Computed values

At the r2SCAN+rVV10 level, the reaction O-H* + Ru(EtCp)2 → O-Ru(EtCp)* + EtCpH (Ru(EtCp)2 = bis(ethylcyclopentadienyl)ruthenium) at a full inhibitor layer of acetic acid (bound by AcOH + OH* → C2H3O2* + H2O; 3.4 per nm²), less one molecule per cell, on a-WO3 surface (4.1 OH nm⁻²) representing the native oxide of tungsten (slab cell with a surface area of 1.46 nm²) (remark: not checked against measurements; one patch of a glass that a learned potential made; the separated products may be too high) shows an overall energy change of reaction from isolated reactants to isolated products of 0.99 eV. According to r2SCAN+rVV10, the reaction [C2H3O2]* + Ru(tmm)(CO)3 → [C2H3O2]Ru(tmm)(CO)2* + CO (Ru(tmm)(CO)3 = tricarbonyl(trimethylenemethane)ruthenium) at a full inhibitor layer of acetic acid (bound by AcOH → C2H3O2* + ½ H2; 7.6 per nm²), less one molecule per cell, on bare Ru(0001) (1.57 nm² cell) (remark: not checked against measurements) has an energy of the adsorbed products relative to the separated reactants of 1.46 eV and an overall energy change of reaction from isolated reactants to isolated products of 1.53 eV.